Simulation summary

Mg2Ba2As2O (space group I4/mmm) was studied in SCAN0, where its calculated smallest direct gap equals 1.908 eV.

Within revPBE0, PbZn7Se7Te (space group P3m1) is found to have a calculated smallest direct gap of 2.365 eV.

Within HSE06, zinc metasilicate (space group Amm2) (in the unit cell of ZnGeO3) is found to have a calculated smallest direct gap of 4.517 eV.

Au2N2C2SO (space group Pm) (on the lattice of Ag2N2C2SO) was studied in rev-vdW-DF2, where its calculated smallest direct gap equals 2.202 eV.

Within DD-r2SCANH, MgGeAl2In2O8 (space group Cm) is found to have a calculated smallest direct gap of 4.709 eV.

Within r2SCAN+D3(BJ), C10H8BF2N2 (space group P-1) (remark: doubtful: the gap is so narrow that the bands may be crossed or inverted) is found to have a calculated smallest direct gap of 0.030 eV.

lithium hexahydridoplatinate(IV) (space group Fm-3m) (ε = +2% along [110], all other strain components zero) was studied in DD-RSH-CAM, where its calculated smallest direct gap equals 6.338 eV.

Pt5PdS12 (space group C2/m) (+1.6% uniaxial strain along [100]) was studied in CAM-B3LYP, where its calculated smallest direct gap equals 3.696 eV.